Calculated properties

At the r2SCAN-D4 level, Ti in STF-type silica with 4 Ge shows a binding of CH3CN of 70.6 kJ/mol, a density of 2.07 g/cm³ and a largest sphere that passes of 4.6 Å.